bare (0001)-oriented ruthenium surface, surface Ru atom (bonded to 9 Ru, and to N and Hf of the adsorbate; 0.1 Å above the adsorbate-free surface's top heavy atom; one of 2 alike) beside the adsorbed product of the step Hf(NMe2)4 → Hf(NMe2)3* + NMe2*, areal coverage of 0.99 per square nanometer by PBEsol ΔSCF on r2SCAN+rVV10 geometries (remark: its lab check passed, but had no case like this; the product may have lower forms) -> Ru 3d5/2 core-level binding energy (CLBE, Fermi-level reference, aligned to one measured peak) 279.83 eV, E_B(Ru 3d5/2) − E_B(substrate Ru 3d5/2) -0.16 eV